rutile TiO₂ (P4₂/mnm), Va_O–Ga_Ti pair, charge 0, spin 1/2, about C1 symmetry, nucleus: Ti with 6 O at 2.00 to 2.02 Å, with the most spin by hybrid DFT (HSE06) (remark: not checked against measurements; the defect's images may have set the spin's place) => nuclear quadrupole coupling constant C_Q of ⁴⁷Ti 35.8 MHz, asymmetry parameter η 0.10